| formula | case | theory | remark | result |
|---|---|---|---|---|
| the reaction Ru(chd)(CO)3* + O* → Ru(CO)3* + cyclo[CH(O)CH2CH2CHCHCH]* on Ru(0001) precovered with 5.0 O per nm² | 1.59 nm² cell, chd: 1,3-cyclohexadiene | optB88-vdW//rev-vdW-DF2 | the same calculation in rev-vdW-DF2 missed its lab check on clean surfaces' barriers; the layer rearranges into a higher form than its reference, and a lower one may exist; only an estimate, as no saddle converged; the clean surface's cell may differ in width; the clean surface's value is doubtful | transition-state energy relative to that on the clean surface, both referenced to the gas phase 1.60 eV |
| wurtzite Al0.67Sc0.33N with Mg on 6.25% of the cation sites and compensating vacancies on 2.08% of the N sites | stress-free, one quasi-random Al29Sc16Mg3N47 cell, uniform polarization reversal through the layered hexagonal structure | HSE06 on r2SCAN+rVV10 geometries | - | calculated band gap (at the transition state) 1.24 eV |
| amorphous SiO2 with 4.1 OH per nm² | bis(ethylcyclopentadienyl)ruthenium adsorbed on a full inhibitor layer of 1,3-diisopropylimidazol-2-ylidene (bound by IiPr + H* → C9H17N2*; 0.7 per nm²), 1.45 nm² cell, gas at 10 Pa | transition-state theory on optB88-vdW//r2SCAN+rVV10 | not checked against measurements; one patch of a glass that a learned potential made; the slab has a lower form; with estimated vibrations | base-10 logarithm of the equilibrium fractional coverage of the intact adsorbate at 250 °C, without reactions -4.0 |
| stack of α-In2Se3-type Ga2Se3 (fourfold side up), α-In2Se3-type Ga2Se3 (fourfold side down) and α-In2Se3-type Ga2Se3 (fourfold side down) (bottom to top) in AcBbA BcCaB CaAbC stacking | stacking notation starts at the bottom, capitals mark anions | HSE06 on r2SCAN+rVV10 geometries | not checked against measurements | valence band edge position E_V relative to E_vac above the slab (at 0.32 of the path from Γ to M) -6.623 eV; VBM weight on layer 1 from the bottom 0.00 %; VBM weight on layer 2 from the bottom 0.00 %; VBM weight on layer 3 from the bottom 100 %; E_C(Γ) − E_vac,top -6.226 eV; wavefunction weight on layer 1 from the bottom at the conduction band edge E_c 50 % |